crystal  symmetry  system  theory  remark  result
gas-phase reaction Sn(OMe)2 → SnH(OMe) + HCHO  -  -  PBE0-D3(BJ)  not checked against measurements; the saddle lies below the separated products  activation enthalpy at 298 K (one step) 148.6 kJ/mol; activation entropy at 298 K and 1 bar (one step) 2 J/(mol K)
hydroxylated ZrO2(-111) in the monoclinic phase, with 4.5 bridging OH/nm²  -  reaction [C2H5O]* + Hf(NMe2)4 → NMe2* + [C2H5O]Hf(NMe2)3 (Hf(NMe2)4 = tetrakis(dimethylamido)hafnium) at a full inhibitor layer of ethanol (bound by EtOH + OH* → C2H5O* + H2O; 4.5 per nm²), A = 1.33 nm², P = 10 Pa  transition-state theory on HSE06-D3(BJ)//r2SCAN+rVV10  not checked against measurements; from a constrained structure, not a true saddle; with estimated vibrations  Arrhenius activation energy of the reaction from the adsorbed state (250 °C) 1.42 eV; log10 of the rate constant of the reaction from the adsorbed state in s⁻¹ (250 °C) -6.6; log10 of the reaction probability per collision (250 °C) -19.8
BPSG with an atomic ratio B:P:Si = 3:2:14 (modeled as Si28B6P4O75)  -  one CO molecule  rev-vdW-DF2 on r2SCAN+rVV10 geometries  not checked against measurements; the glass is a bond-switching model  solution energy at the lowest site (from the free gas, negative if bound, median over 5 cells) -0.23 eV
adsorption structure of CH3F on unterminated cubic TaN(100), distorted  -  molecular adsorption, coverage 0.65 nm⁻²  r2SCAN+rVV10  this method missed its lab check; the thin slab distorts; the surface is metastable, as it has a lower form; at best metastable, as a reacted form is lower in r2SCAN+rVV10  adsorption energy (negative if bound) -0.65 eV
pristine am-InGaZnO4 surface  -  surface Ga atom (bonded to 4 O, and to Cl of the adsorbate; 2.1 Å below the adsorbate-free surface's top heavy atom) beside intact adsorbed ZrCl4, adsorbed at an areal density of 0.86/nm²  r2SCAN+rVV10  one small patch, and a learned potential made the glass  shortest bond length Ga-O 1.81 Å; longest bond length Ga-O 1.94 Å; bond length Ga-Cl (to the adsorbate) 2.59 Å
the reaction CH3* + O* → CH2* + OH* on Rh(211)  -  -  r2SCAN+rVV10//rev-vdW-DF2  not checked against measurements; the slab's lower magnetic state isn't used  reaction energy (each species adsorbed separately) -0.23 eV
fourth transition state in the aqueous cleavage of the Si-Sn bond of SiF3-SnH3 (a cluster model of SiGeSn) by OH⁻  -  3 further explicit waters, etchant at 1 mol/L, associative path; at this point: H transfer  ωB97M-V/SMD//B3LYP-D4  -  intrinsic atomic orbital charge on the central Si 2.02 e; intrinsic atomic orbital charge on the leaving Sn -0.20 e
ordered In0.75Al0.25As  #215  substitutional Cu impurity at the In site, ordered alloy  HSE06  -  distance from the Cu atom to its nearest neighbour, As (charge 0) 2.39 Å; displacement of the Cu atom from the lattice site (charge 0) 0.05 Å; distance from the Cu atom to its nearest neighbour, As (charge -1) 2.42 Å; displacement of the Cu atom from the lattice site (charge -1) 0.01 Å; distance from the Cu atom to its nearest neighbour, As (charge -2) 2.40 Å; displacement of the Cu atom from the lattice site (charge -2) 0.01 Å
aqueous [Sn(C6H5N3)(OH)(H2O)2]⁺  -  distorted seesaw, singlet, ligand bound by 1 ring N, protonated at ring N; ligand, in any protonation state: benzotriazole  ωB97M-V/SMD//B3LYP-D4 with no outer waters  -  HOMO energy -9.276 eV; LUMO energy (may be a diffuse state) 0.060 eV; continuum solvation energy -271.1 kJ/mol; dipole moment (about the center of mass) 5.77 D
PdSi  Pnma  Pd on Si's site  RPBE + dilute-defect thermodynamics with r2SCAN vibrations  not checked against measurements  log10 of the equilibrium concentration per lattice site at 400 °C (stoichiometric crystal) -11.4; log10 of the equilibrium concentration per lattice site at 400 °C (0.2 at.% excess Pd) -4.2; log10 of the equilibrium concentration per lattice site at 400 °C (0.2 at.% excess Si) -16.7
clean Mo(110) vs. a-Si3N4 bearing 4.3 NH2/nm² and 4.3 NH/nm²  -  initial uptake of bis(ethylbenzene)molybdenum after the inhibitor aniline (100 Pa; a layer with a one-molecule gap in each cell wherever it stays), precursor gas at 10 Pa  transition-state theory on optB88-vdW//r2SCAN+rVV10 (no better than guessing on published processes)  r2SCAN+rVV10 missed its lab check on sticking probabilities; first steps on ideal surfaces, not a film's selectivity; one patch of a glass that a learned potential made; the slab has a lower form; this approach missed its lab check on selectivity; uptake on Mo(110) may be too high; uptake on Si3N4 is rough  log10 of the uptake rate on Mo(110) over that on Si3N4 (150 °C) 14.7; log10 of the uptake rate on Mo(110) over that on Si3N4 (250 °C) 13.2; log10 of the uptake rate on Mo(110) over that on Si3N4 (350 °C) 12.2
H interstitial in amorphous In-Ga-O (In:Ga = 3:1)  -  sample mean  HSE06 (relaxed in HSE06)  a learned potential made the glass; the activation energy is too high, to judge by measurements  long-range migration barrier from the deepest site (charge +1) 1.30 eV
c-silicon  -  Pt interstitial defect, charge state 0, 1×10²⁰ defects per cm³  HSE06 (partly with r2SCAN force constants) + T-matrix and Boltzmann transport  the same calculation in r2SCAN missed its lab check; from a small supercell, whose images affect the defect strongly; rough, as an atom is too loosely held to be harmonic  lattice thermal conductivity at 200 K 72.5 W/(m K); lattice thermal conductivity at 400 K 46.8 W/(m K); lattice thermal conductivity at 600 K 35.6 W/(m K)
gas-phase electron-impact dissociative ionization RhCl2Br + e⁻ → Br⁺ + RhCl2 + 2e⁻  -  -  ωB97M-V//ωB97X-D3(BJ)  not checked against measurements; a ground state's spin is unsure  thermochemical threshold energy at 0 K 13.13 eV
gaseous Ga(OH2)⁻  -  triplet, in loosely held pieces, anion of: aquagallium  ωB97X-D3(BJ)  -  Ga-O distance 3.621 Å
a single Sb adatom on a free monolayer of MoS2, with one top S in 16 missing  -  unreacted with the surface  HSE06+D3(BJ)//r2SCAN+rVV10  the same calculation in r2SCAN+rVV10 missed its lab check  binding energy against the free atom (positive if bound) 3.94 eV
PZT 50/50  #160  P interstitial defect  r2SCAN  the guest may have taken a host atom's site  distance from the P atom to its nearest neighbour, Ti (charge -3) 2.37 Å
gallium-doped wurtzite ZnO (8.33% of the cation sites) with 4.17% compensating cation vacancies  -  zero stress, one Zn42Ga4O48 special quasirandom structure (SQS)  PBEsol  not checked against measurements; the gap is narrow, which makes responses unsure  static permittivity perpendicular to c (at fixed strain) 9.85; static permittivity along c (at fixed strain) 11.14
cobalt monosilicide  #198  randomly placed interstitial N atoms, N_defects/N_sites = 3.1/100  PBEsol  -  shortest distance from N to the nearest N 2.82 Å; shortest distance from N to the nearest Co 1.81 Å; shortest distance from N to the nearest Si 1.69 Å; shortest distance from Co to the nearest Co 2.47 Å; shortest distance from Co to the nearest Si 2.15 Å; shortest distance from Si to the nearest Si 2.37 Å
amorphous SiCN:H dielectric whose H atomic fraction is 39% (represented by Si36N22C28H54)  -  reaction Si-C + H2 → Si-H + H-C of one molecule with one Si-C bond, at one 1.89 Å bond picked for a low product, with the attacked Si bonded to 1 H, 1 N and 2 C, and the leaving C to 1 H and 3 Si at angles of 90°, 110° and 146° to the bond, in the product  r2SCAN+rVV10  the glass is a bond-switching model  distance from the attacked Si to the leaving C 3.61 Å; distance from the attacked Si to the molecule's attacking H 1.49 Å; distance from the molecule's attacking H to the transferred H 3.29 Å; distance from the leaving C to the transferred H 1.10 Å
pristine Ru(0001)  -  HfCl4 adsorbed on a full inhibitor layer of diethyl disulfide (bound by Et2S2 → 2 C2H5S*; 2.5 per nm²), 1.57 nm² periodic slab model  r2SCAN+rVV10  not checked against measurements; it binds more strongly between the inhibitors; the inhibitors move aside, over an unknown barrier  molecular adsorption energy (negative if bound) -0.83 eV
vanadium disilicide  #180  substitutional C impurity at the Si site  r2SCAN  -  relaxation volume (243-site supercell) -7.3 Å³; distance from the defect atom to the nearest Si atom 2.33 Å; displacement of the C defect atom from the center of its site 0.10 Å; Bader charge of the C defect atom -1.31 e
gas-phase ion-pair formation e⁻ + SnMe2Br → SnMe2⁺ + Br⁻ + e⁻  -  -  PBE0-D3(BJ)//ωB97X-D3(BJ)  not checked against measurements  thermochemical threshold energy at 0 K 6.87 eV
gaseous BBr  -  name: boron monobromide  ωB97M-V//ωB97X-D3(BJ)  -  B 2s share of the orbital emptied by vertical ionization 55 %; B 2p share of the orbital emptied by vertical ionization 23 %; Br 4p share of the orbital emptied by vertical ionization 17 %; share of the orbital emptied by vertical ionization that lies outside the free atoms' occupied shells 5 %; root-mean-square radius of the orbital emptied by vertical ionization 1.5 Å
one added water molecule (whole or as two hydroxyls) in amorphous In-Zn oxide (In:Zn = 1:1)  -  at a site beside a void where it rests at charge 0 as two hydroxyls, with O bonded to Zn at 1.95 Å, Zn at 2.12 Å, In at 2.15 Å, and O bonded to Zn at 2.01 Å, Zn at 2.14 Å, Zn at 2.23 Å, Fermi level at the conduction band minimum, against water vapour  HSE06  a learned potential made the glass; not checked against measurements, and a related check on crystals missed; without dispersion; one site in one model; includes a lasting rearrangement of the glass  formation energy (charge 0) -0.61 eV
CH2C(CH2)N adsorbed on Si-terminated CoSi2(111)  -  -  rev-vdW-DF2  -  net Bader charge on the adsorbate -1.81 e; work function change on adsorption (one adsorbate per 1.12 nm²) -0.57 eV; highest harmonic wavenumber of the adsorbate 3052 cm-1
V_O near the Al2O3/Ge(001) interface  -  1.4 Å into the amorphous Al2O3 film, measured from interface 1 (top (001) surface of Ge in contact with Al2O3), mixed-coordination site (1 Al, 1 Ge)  TASK  one site in one model; a metastable level in HSE06; includes a wider rearrangement of the stack; the carrier is trapped on other atoms nearby; not converged with the cell's size; a lower structure may be missing; the same calculation in HSE06 missed its lab check  transition level above valence band of Ge (+2/+1) 0.29 eV
zinc-blende GaSb  F-43m  Sn on Ga's site, charge +1, no free-carrier scattering, 1e20 defects/cm³  r2SCAN + T-matrix and Boltzmann transport  this method missed its lab check on dopants that give free carriers; the defect's scattering is probably a little low  lattice thermal conductivity at 300 K (with only the defect's force-constant change) 33.7 W/(m K)
Si–O bond cleavage by H3PO4 in the low-k organosilicate cluster model Si(CH3)2(OH)-OH in aqueous solution  -  3 extra explicit H2O, [etchant] = 1 M, direct route, no adduct  r2SCAN-D4/SMD//B3LYP-D4  this method missed its lab check; the change with temperature is unreliable  log10 of the Eyring rate per bond in s⁻¹ (80 °C, 1 mol/L of etchant) -1.6; log10 of the Eyring rate per bond in s⁻¹ (160 °C, 1 mol/L of etchant) -0.8
chromium-doped ZrO2, monoclinic P21/c polymorph, 18.8% cation-site substitution, 4.69% of O sites vacant as compensation  -  zero stress, one Zr26Cr6O61 special quasirandom structure (SQS)  r2SCAN+rVV10  not checked against measurements  Hill bulk modulus 192 GPa; Hill shear modulus 84 GPa
a-Al2O3 with a surface OH coverage of 7.2 per nm²  -  reaction [C5H7O2]* + Hf(NMe2)4 → NMe2* + [C5H7O2]Hf(NMe2)3* (Hf(NMe2)4 = tetrakis(dimethylamido)hafnium) at a full inhibitor layer of acetylacetone (enol) (bound by Hacac + OH* → C5H7O2* + H2O; 3.6 per nm²), less one molecule per cell,, A = 1.11 nm², P = 10 Pa  transition-state theory on ωB97M-V//r2SCAN+rVV10  not checked against measurements; an unconfirmed saddle; one patch of a glass that a learned potential made; the product can fall back, so it assumes a further step that takes 1 s; the slab has a lower form; with estimated vibrations  log10 of the net rate per site in s⁻¹, ignoring competing reactions (150 °C) -25.0; log10 of the net rate per site in s⁻¹, ignoring competing reactions (250 °C) -24.1; log10 of the net rate per site in s⁻¹, ignoring competing reactions (350 °C) -23.5
gaseous Ta(NtBu)(NH2)2  -  name: diamido(tert-butylimido)tantalum  ωB97M-V//ωB97X-D3(BJ)  -  change in the cation's energy on relaxing from the neutral's geometry -0.51 eV; change in the anion's energy on relaxing from the neutral's geometry -0.01 eV